Calculated properties

With r2SCAN, we obtain for an O atom (bonded to 1 In, 1 Ga and 1 Zn at 1.80 to 2.07 Å) in amorphous InGaZnO4 (cooled at 270 K/ps) (defect-free, quenched sample 7) (remark: such values missed their lab check; a learned potential made the glass) a ¹⁷O quadrupole coupling constant (C_Q) of 4.94 MHz and a quadrupolar asymmetry parameter ηQ of 0.23.

With PBEsol on r2SCAN+rVV10 geometries, we obtain for an unsupported (110) nanosheet comprising 8 cationic layers of orthorhombic Pca21-ZrO₂ (top and bottom surfaces each losing 1 O per 37 Å² cell and gaining 2 Cl per O lost, polar direction c) (remark: not checked against measurements) a surface energy per unit area (mean of both faces, relative to the crystal and free HCl and H2O at 0 K) of 0.49 J/m², a total energy referenced to the monoclinic (P21/c) bulk crystal and isolated HCl and H₂O at T = 0 K of 193.8 meV per cation, a relative energy of the parent bulk polymorph, referenced to bulk monoclinic P21/c of 52.3 meV per cation, a total-energy change per oxygen atom of the bare film replaced by 2 Cl, with uptake of HCl and release of H₂O (exothermic if negative) of -2.409 eV and an absolute vacuum-level difference between the two surfaces of 0.00 eV.

With DD-r2SCAN, we obtain for an oxygen divacancy in ferroelectric orthorhombic hafnium(IV) oxide (ground-state configuration in each charge state) (remark: not checked against measurements) a lowest eigenvalue of the elastic dipole tensor in charge state -4, with the Fermi level at the VBM (positive for lattice expansion) of -5.3 eV, a middle eigenvalue of the elastic dipole tensor, charge state -4, EF at the valence band maximum (positive for lattice expansion) of 15.9 eV and a most positive principal value of the elastic dipole tensor for charge state -4, Fermi level pinned at the VBM (positive for an expansive defect) of 17.0 eV.

With PBE0-D3(BJ)//ωB97X-D3(BJ), we obtain for the gas-phase dissociative ionization e⁻ + SnEt2Cl → SnEt2 + Cl⁺ + 2 e⁻ (remark: not checked against measurements) a thermodynamic threshold energy at 0 K of 16.14 eV.

With HSE06, we obtain for a defect pair of a H interstitial defect and an O vacancy defect in quartz (silicon(IV) oxide) (P3₂21) (ground-state configuration in each charge state) (remark: not checked against measurements) a lowest eigenvalue of the elastic dipole tensor in charge state +1, with the Fermi level at the VBM (positive for lattice expansion) of -5.4 eV, a middle eigenvalue of the elastic dipole tensor, charge state +1, EF at the valence band maximum (positive for lattice expansion) of -2.1 eV and a most positive principal value of the elastic dipole tensor for charge state +1, Fermi level pinned at the VBM (positive for an expansive defect) of 1.8 eV.

Calculations on the electron-induced loss of a singly charged fluorine cation from gas-phase TaHF₄ leaving neutral TaHF₃ and 2 free electrons with B2GP-PLYP-D3(BJ)//ωB97X-D3(BJ) (remark: not checked against measurements) yield a thermodynamic threshold energy at 0 K of 23.45 eV.

Calculations on O at the C position in 4H-carborundum (P6₃mc) (ground-state configuration in each charge state) with HSE06 (remark: not checked against measurements) yield a (+2/+1) charge transition level above the VBM at -1.5% hydrostatic volume change of 2.124 eV, a (+2/+1) charge transition level above the VBM at +1.5% hydrostatic volume change of 2.007 eV, a thermodynamic transition level ε(+2/+1) relative to the valence band maximum under +2% biaxial strain in the (001) plane of 1.764 eV, an ε(+2/+1) − E_VBM for the lowest-energy orientation under [100] uniaxial stress at -1% strain of 1.974 eV and an ε(+2/+1) − E_VBM for the lowest-energy orientation under [100] uniaxial stress at +1% strain of 1.951 eV.

Calculations on the gas-phase ion-pair formation e⁻ + AlPhCl → AlCl⁻ + Ph⁺ + e⁻ with r2SCAN-D4//ωB97X-D3(BJ) (remark: not checked against measurements) yield a thermodynamic threshold energy at 0 K of 9.91 eV.

With ωB97X-D3(BJ), we obtain for the reactant complex of the gas-phase ligand exchange Ir(CH2CHCH2)(CO)3 + AlH3 → IrH(CO)3 + AlH2(CH2CHCH2) (singlet) a ΔS with respect to the free reactants at 298 K and 1 bar of -157.5 J/(mol K), an iridium–aluminum interatomic distance for the additional bond joining the reactants of 2.76 Å, a MBO of the extra Ir–Al bond between the two reactants of 0.25 and a Hirshfeld partial charge summed over the first reactant's atoms of 0.40 e.

Calculations on Cl on Se's site in free-standing monolayer WSe2 (2H) under 4% biaxial tension with r2SCAN+rVV10 (remark: depends on the cell's size; a lower bound, as the guest's own compounds aren't counted; not checked against measurements) yield a formation energy at q = 0 under tungsten-rich conditions with Cl₂ gas as the chlorine source of 0.12 eV and a formation energy at q = 0 under selenium-rich conditions with Cl₂ gas as the chlorine source of 0.86 eV.

With RPBE, we obtain for Al at the Σ5 (210)[001] symmetric tilt grain boundary in fcc Cu (one solute atom per 0.86 nm²) (remark: only its sign in r2SCAN was checked against measurements) a Rice-Wang ΔW_sep per solute, no solute migration to a better surface site after cleavage (< 0 embrittling) of 0.27 eV.

Calculations on a F interstitial defect in α-aluminum(III) oxide (defect charge -1, concentration 1e20 cm⁻³, carrier-phonon scattering not included) with PBEsol (partly with r2SCAN force constants) + T-matrix and Boltzmann transport (remark: the same calculation in r2SCAN missed its lab check on dopants that give free carriers; the defect's scattering is probably a little low) yield a mean phonon relaxation rate due to defect scattering at 2 THz of 0.59 ns⁻¹, a mean phonon relaxation rate due to defect scattering at 3 THz of 3.2 ns⁻¹, a mean phonon relaxation rate due to defect scattering at 4 THz of 15 ns⁻¹, a mean phonon relaxation rate due to defect scattering at 6 THz of 93 ns⁻¹, a mean phonon relaxation rate due to defect scattering at 8 THz of 110 ns⁻¹ and a mean phonon relaxation rate due to defect scattering at 12 THz of 150 ns⁻¹.

Calculations on RhCl(CO) adsorbed on Rh(111) precovered with 7.9 O per nm² (1.01 nm² cell) with RPBE//rev-vdW-DF2 (remark: the same calculation in rev-vdW-DF2 missed its lab check on clean surfaces; the layer rearranges into a higher form than its reference, and a lower one may exist; the search may have missed a lower arrangement of the layer) yield an E_form (ref. Rh(s), CH₄(g), H₂O(g), HCl(g), H₂(g)) of 3.09 eV and an adsorption energy relative to that on the clean surface (positive = destabilized) of 1.96 eV.

With r2SCAN+rVV10, we obtain for a P4mm PbTiO₃(001) slab between two SrO-terminated SrRuO₃(001) electrodes held at the same potential (17 cation planes thick, ending in TiO2, cubic perovskite SrRuO3 strained to fit the film, abrupt single-domain model, with Al in place of all the outermost cations at its top interface, polarized toward the top interface, at the interface that the polarization points toward) (remark: not checked against measurements) a surface density of contacts between the film's Al and the electrode's Sr of 26.6 per nm², a minimum distance between Al in the film and Sr in the electrode of 3.29 Å, an average Al–Sr contact length (Al in the film, Sr in the electrode) of 3.29 Å, a surface density of contacts between the film's Pb and the electrode's Sr of 6.6 per nm², a minimum distance between Pb in the film and Sr in the electrode of 3.48 Å and an average Pb–Sr contact length (Pb in the film, Sr in the electrode) of 3.48 Å.

With r2SCAN+rVV10, we obtain for wz-GaN:Ca,Ge with 16.7% Ca and 16.7% Ge as percentages of all cation sites (stress-free, Ga₃₂Ca₈Ge₈N₄₈ SQS supercell, one configuration) a cell volume normalised by the number of cation sites of 24.33 Å3, a c/a lattice parameter ratio of 1.611 and a mean u parameter of 0.3797.

Calculations on gaseous SbOF⁻ (doublet, anion of: fluorooxoantimony) with ωB97X-D3(BJ) yield a R_Sb–O of 1.840 Å, a R_Sb–F of 2.009 Å and a θ(F–Sb–O) of 103 degrees.

Calculations on silicon atom replacing sulfur in a free-standing 2H-MoS₂ monolayer with dielectric-dependent range-separated hybrid r2SCAN (remark: such values missed their lab check) yield a (+1/+2) thermodynamic transition level above the valence band edge of -0.15 eV, a (+1/+2) thermodynamic transition level below the conduction band edge of 2.90 eV, a vacuum-referenced (+2/+1) charge transition level of -6.81 eV, a (0/+1) thermodynamic transition level above the valence band edge of 0.29 eV, a (0/+1) thermodynamic transition level below the conduction band edge of 2.46 eV and a vacuum-referenced (+1/0) charge transition level of -6.37 eV.

Calculations on gaseous Mn(MeCp)(CO)2 (name: dicarbonyl(methylcyclopentadienyl)manganese) with binary-encounter-Bethe (BEB) theory on Hartree-Fock orbitals with an ωB97M-V threshold (remark: not checked against measurements; Hartree-Fock's electronic state may differ from DFT's; a ground state's spin is unsure) yield an electron-impact ionisation rate coefficient for Maxwellian electrons at kT = 2 eV of 8.5e-16 m³/s, an electron-impact ionisation rate coefficient for Maxwellian electrons at kT = 3 eV of 4.8e-15 m³/s, an electron-impact ionisation rate coefficient for Maxwellian electrons at kT = 5 eV of 2.6e-14 m³/s and an electron-impact ionisation rate coefficient for Maxwellian electrons at kT = 10 eV of 1.3e-13 m³/s.

With PBEsol, we obtain for wz-GaN with a cation-site Sc concentration of 8.33% (film orientation (0001), +2% biaxial strain, single quasi-random Ga₄₄Sc₄N₄₈ supercell, mono-domain) (remark: not checked against measurements) a piezoelectric tensor element e33 of 1.30 C/m2, a piezoelectric tensor element e31 of -0.28 C/m2, a piezoelectric tensor element e15 of -0.18 C/m2 and an e31,f of -0.70 C/m2.

With r2SCAN, we obtain for the (0001) intrinsic stacking fault with ...ABABCBCB... stacking in beryllium monoxide (P6₃mc) (normal strain of −3% across the plane (negative = compressive), σ⊥ held at the resulting value and its work included) an excess volume per unit fault area, ΔV/A of 0.008 Å and a fault-induced potential step ΔV (electron potential energy), crossing towards the cation face of -0.183 eV.

With r2SCAN+rVV10, we obtain for wz-AlN:Li,Si with 12.5% Li and 25% Si as percentages of all cation sites (σ = 0, monodomain, single SQS configuration, Al₃₀Si₁₂Li₆N₄₈) (remark: not checked against measurements) a piezoelectric tensor element e33 of 1.48 C/m2, a piezoelectric tensor element e31 of -0.50 C/m2, a piezoelectric tensor element e15 of -0.26 C/m2 and an e31,f of -0.91 C/m2.

With PBEsol on r2SCAN geometries, we obtain for slip by 1/3[-12-10] on (10-10) in GaP (P63mc) (between atomic planes 2.22 Å apart) (remark: not checked against measurements) an unstable stacking fault energy γ_usf with relaxation only normal to the slip plane of 1373 mJ/m².

Calculations on the gas-phase reaction AlEt3(SMe2) → AlEt3 + Me2S with r2SCAN-D4//PBE0-D3(BJ) (remark: this method missed its lab check) yield a bond strength as the dissociation enthalpy at T = 298 K of 76.7 kJ/mol.

Calculations on the gas-phase reaction Hf(NEt2)(OMe)3 → Hf(NHEt)(OMe)3 + C2H4 with CCSD(T)//PBE0-D3(BJ) (remark: not checked against measurements) yield an enthalpy change of the reaction at 298 K of 74.7 kJ/mol.

With PBEsol on HSE06 geometries, we obtain for Cu at the In position in c-diindium trioxide (charge 0, spin 1, on the In site with 6 O at a mean 2.18 Å, about S6 symmetry, nucleus: In with 6 O at 2.18 to 2.19 Å, 5.07 Å from the atom with the most spin, mean of 6 alike) an e²Qq/h of ¹¹⁵In of 149 MHz and an atomic spin population (Voronoi partitioning) of 0.000 electrons.

Calculations on the etch step (*N)2(*NH)TiF + HF(g) + H2O(g) → (*N)2TiF2···*NH2 + H2O(g) (HF adding across the Ti-N back bond (to *NH), with H2O as the proton's relay; Ti in place of the reacting Si atom) on (0001) face of beta-Si₃N₄ carrying 6.0 NH₂ and 6.0 NH groups per square nanometer (A_cell = 1.50 nm²) with HSE06-D3(BJ)//r2SCAN+rVV10 with a ωB97M-V cluster correction (remark: r2SCAN+rVV10 missed its lab check on barriers; a lower path may exist) yield a forward barrier from the adsorbed state of 0.91 eV, an E(TS) − E(separated reactants) of -0.27 eV and a backward barrier from the surface-bound products of 1.02 eV.

Calculations on Ti in place of one Si atom in the top plane of the Si/Ti-terminated Ti5Si3(0001) surface with rev-vdW-DF2 (remark: this method missed its lab check on pure metals) yield a substitutional formation energy E_form (Ti supplied by solid titanium, Si removed to solid silicon) of 2.53 eV and an energy of the impurity at this site relative to the same kind of site 5.1 Å deep (negative means more stable here) of -0.48 eV.

Calculations on Sn-substituted Ruddlesden-Popper Sr₂TiO₄ (1 Sn on Ti sites per 4 f.u.) (unstressed P4/m structure) with PBEsol (remark: not checked against measurements) yield a frequency of the lowest optical mode at Γ in the 28-atom cell without LO-TO splitting of 40 1/cm and a maximum zone-center optical frequency ω_max for the 28-atom cell excluding LO-TO splitting of 822 1/cm.

With HSE06 on r2SCAN geometries, we obtain for an O atom (bonded to 2 Ga and 1 Zn; 3.00 Å from the defect) at an O vacancy holding one H (charge +1; as H on metal; the missing O was bonded to 3 Ga; nearest metals Ga at 1.7 Å, Ga at 1.9 Å, Ga at 2.0 Å, Zn at 3.5 Å and Zn at 3.5 Å) in non-crystalline In–Ga–Zn oxide with [In]:[Ga]:[Zn] = 1:3:2 (remark: such values missed their lab check; a learned potential made the glass) a ¹⁷O quadrupole coupling constant (C_Q) of 5.87 MHz.

Calculations on an isolated neutral B–Cu atom pair (head-on impact, CM-frame energies, lowest electronic state obtained) with scalar-relativistic Hartree-Fock (remark: not checked against measurements) yield a minimum interatomic separation R_min in a collision at 1 eV of 1.580 Å, a minimum interatomic separation R_min in a collision at 3 eV of 1.414 Å, a minimum interatomic separation R_min in a collision at 10 eV of 1.161 Å, a minimum interatomic separation R_min in a collision at 30 eV of 0.917 Å, a minimum interatomic separation R_min in a collision at 100 eV of 0.688 Å and a minimum interatomic separation R_min in a collision at 300 eV of 0.509 Å.

With harmonic transition-state theory on r2SCAN+rVV10//rev-vdW-DF2, we obtain for the reaction Ru(EtCp)(dmpd)* + O* → Ru(CH3C(CH)CHC(CH2)CH3)(EtCp)* + OH* on Ru(0001) (dmpd: 2,4-dimethylpentadienyl) (remark: the same calculation in rev-vdW-DF2 missed its lab check on barriers; an adsorbed state has a lower form, perhaps behind a barrier) a log10 of the forward rate constant in s⁻¹ at 200 °C, per site at unit coverages of 1.8, a log10 of the forward rate constant in s⁻¹ at 300 °C, per site at unit coverages of 3.8 and a log10 of the forward rate constant in s⁻¹ at 400 °C, per site at unit coverages of 5.2.

Calculations on an Al atom (bonded to 4 O at 1.72 to 1.88 Å; 3.9 Å from the defect's centre; 4.7 Å into the amorphous Al2O3 from the interface) at interstitial H (charge +1; 5.1 Å into the amorphous Al2O3 from the interface) in a stack of amorphous Al2O3 on amorphous SiO2 with HSE06 ΔSCF (remark: atoms' shifts narrowly missed their lab check; one small model of the interface; includes a wider rearrangement of the stack; the frozen core made Al's shifts 12% off in test molecules) yield a defect-induced shift in the Al 2p binding energy of the same atom of 0.33 eV.